Computed values

| Crystal | Symmetry | Case | Theory | Remark | net magnetization [μB/atom] | lab value |
|---|---|---|---|---|---|---|
| Ni₂Fe₂N | P4/mmm | -1.2% biaxial strain in the (001) plane | DFT-PBEsol | - | 1.25 | - |
| nickel | - | - | DFT (r2SCAN) | - | 0.73 | saturation moment per atom = 0.605 μB (absolute saturation) |
| MnBa₂O₃ | C2/c | - | PBE+U | - | 0.00 | - |
| Fe₃NO₄F₃ | R3 | - | PBE+U | - | 0.00 | - |
| MnNBr | P6̄m2 | at 1 GPa | r²SCANh | not the ground state | 1.33 | - |
| FeBaC₂O₆ | R3̄c | - | DFT (r2SCAN) | - | 0.40 | - |
| Be3VO4 | Pm-3m | - | hybrid DFT (HSE06) | - | 0.00 | - |
| CrSrRbO₃ | Cmce | - | PBE+U | - | 0.00 | - |